We ran DFT (PBEsol) on Ba2PbSnO6 (space group P4/mmm) (remark: doubtful) and found that its electronic DOS in a window of about ±0.2 eV centered on the Fermi energy is 0.055 states/eV per atom.
When Na2Sr2CS (space group P-6, no. 174) is calculated with DFT (PBEsol), the lattice constant a is 7.211 Å, the unit-cell edge length c is 8.595 Å, the density ρ is 3.415 g cm⁻³, the average nearest-neighbor distance ⟨dNN⟩ is 2.780 Å, the distance from sulfur to the closest atom in its first coordination shell is 2.802 Å and the first-shell S bond distance (max.) is 3.116 Å.
When GaNbO4 (space group I-4m2, no. 119) is calculated with MACE-MPA-0 (machine-learned potential), the ΔHf is -2.4 eV/atom.
We ran PET-OMAD-S (machine-learned potential) on Ta2HfW2C5 (space group C2/m, no. 12) (remark: without LO-TO splitting) and found that its highest optical phonon frequency at Γ is 698 1/cm.
When Mo2SeTe3 (space group Imm2) is calculated with rev-vdW-DF2, the first-shell Te bond distance (max.) is 2.744 Å.
When CrNbS4 (space group P-6m2, no. 187) (-1% biaxial strain in the (0001) plane) is calculated with rev-vdW-DF2 (remark: doubtful), the cell volume per atom is 18 A^3/atom.
We ran PET-OMat-S (machine-learned potential) on TaSi5C6 (space group P3m1, no. 156) and found that its cell volume per atom is 11 A^3/atom.
When CsInCl4 (space group P4_2/nmc, no. 137) (at 4 GPa) is calculated with DFT (PBEsol), the me* is 0.47 m_e.